Calculated properties

| formula | space group | case | observed | theory | remark | result |
|---|---|---|---|---|---|---|
| Cu2Ga2Te3Se | C2 | - | - | HSE06 | - | calculated band gap 1.32 eV |
| tau-Ti3Co20B6 | - | - | Ti3Co20B6 (phase not stated): saturation moment per atom = 0.469 μB (4.2 K, at 1.8 T) | r2SCAN | - | largest atomic moment 1.52 μB; magnetisation 0.96 T; size of the spin polarisation at Fermi level 24 %; lead of parallel spins over the best other order 62 meV per magnetic atom |
| In8SbAs7 | F-43m | - | - | r2SCAN+rVV10 | - | calculated band gap 0.00 eV |
| hexagonal Y3Ge5 | P-62c | - | - | r2SCAN | - | density 6.09 g/cm³; energy above competing phases 0 meV/atom; cohesive energy 4.74 eV/atom; states at Fermi level 0.22 per eV per atom |
| Y2C electride | R-3m | - | - | r2SCAN+rVV10 | - | largest atomic moment 0.02 μB; magnetisation 0.05 T; size of the spin polarisation at Fermi level 6 % |
| CdGaPS | R3m | (11-20)-oriented surface | - | r2SCAN | - | surface energy 0.61 J/m² |
| HfZr3O | R-3 | (0001)-oriented surface, slab: large | - | r2SCAN | - | adsorption energy of F by r2SCAN -3.079 eV |
| K2MgMoO2(AsO4)2 | P1 | - | - | r2SCAN | - | formation energy -2.01 eV per atom |
| Tl2CN2 | P-1 | - | - | DD-RSH-CAM with spin-orbit coupling | - | calculated excess of the least direct gap over the band gap by DD-RSH-CAM 0.27 eV |
| Zr2Al3C4 | P6_3/mmc | - | - | r2SCAN | - | surface energy of the lowest termination of the easiest face 1.52 J/m²; work function of the lowest termination of the easiest face 4.27 eV |
| Au2Al2Sn | P6_3/mmc | - | - | r2SCAN | - | density 9.46 g/cm³; energy above competing phases 10 meV/atom; cohesive energy 3.77 eV/atom; states at Fermi level 0.26 per eV per atom |
| Ta3GaC | Cmcm | - | - | r2SCAN | - | elongation of the equilibrium shape 1.14; flatness of the equilibrium shape 1.06; share of the equilibrium shape on its main form of face 47.2 %; mean surface energy of the equilibrium shape 2.50 J/m²; formation energy of a 5 nm particle -0.258 eV per atom; sphericity of the equilibrium shape 0.91 |
| Th4Si3S | I4/mmm | - | - | r2SCAN | - | net magnetic moment 0.00 μB per atom |
| K2In2Te3 | C2/m | - | - | an optimally tuned hybrid (PBE-based, with a spin-orbit correction) | - | calculated excess of the least direct gap over the band gap, by the optimally tuned hybrid 0.00 eV |
| TiV2O4 | P-1 | - | - | r2SCAN+U+rVV10 | - | bulk modulus 169 GPa |
| CuIn2AsS2 | I-4m2 | silver in an interstitial position | - | the study of a defect (r2SCAN, against HSE06's band edges) | - | defect's formation energy in mid-gap, under the growth that favours it 1.13 eV; interstitial's formation energy in mid-gap, from its element 1.13 eV |
| CaZn7Ni8O16 | R-3m | - | - | r2SCAN+U | - | formation energy -1.50 eV per atom |
| Cu2MgSiSe2S2 | Pmn21 | - | - | HSE06 | - | calculated least direct gap 2.76 eV; calculated band gap with spin-orbit coupling 2.75 eV |
| MgGeTeO6 | P-31c | (0001)-oriented surface | - | r2SCAN | - | ionization potential 7.00 eV |
| La2SbTe3 | P4/nmm | (1 1 0)-oriented surface | - | r2SCAN+rVV10 | - | surface energy 0.64 J/m² |
| Gd3AlO6 | Cmc2_1 | - | - | r2SCAN (on a learned potential's structures, which DFT didn't relax again where its forces were small, with any size correction from that potential's own relaxations) | - | migration barrier for interstitial Cu along the easiest path 0.451 eV |
| spinel AgIn5S8 | - | (3 1 0)-oriented surface | - | r2SCAN | perhaps lowered by a distortion | surface energy 0.49 J/m² |
| SrGeO3 | Pm-3m | - | - | the study of doping limits (r2SCAN, against HSE06's band edges) | - | n-type doping limit below the conduction-band bottom -1.67 eV; p-type doping limit above the valence-band top 0.94 eV |
| Sc2Ag2Zn15 | R-3m | - | - | r2SCAN | - | shear modulus 45 GPa; Young's modulus 118 GPa |
| Ca2Ga3Si | Pmm2 | - | - | r2SCAN | - | net magnetic moment 0.00 μB per atom |
| Sr7MgAl12O24Se2 | R3m | - | - | r2SCAN | - | bulk modulus 85 GPa |
| BeSiP2 | I-42d | (1 1 0)-oriented surface | - | r2SCAN | - | ionization potential 5.84 eV |
| La2Pt6Al | P-3m1 | - | - | r2SCAN | - | calculated band gap 0.00 eV |
| BaTeS3 | Pnma | - | - | r2SCAN | - | density 4.12 g/cm³; energy above competing phases -44 meV/atom; cohesive energy 3.70 eV/atom |
| Sr3Ga4O9 | P-1 | - | - | an optimally tuned hybrid (PBE-based) | - | tuned share of exact exchange at short range 29.1 %; spread of the Wannier function that it's tuned on 1.14 Å² |
| AcMgAgP2 | P3m1 | - | - | the study of doping limits (r2SCAN, against HSE06's band edges) | - | n-type doping limit below the conduction-band bottom 0.24 eV; p-type doping limit above the valence-band top 0.40 eV |
| In7OsV8O32 | C2/m | - | - | HSE06 | the magnetic order is undecided | largest atomic moment 0.54 μB; magnetisation 0.02 T |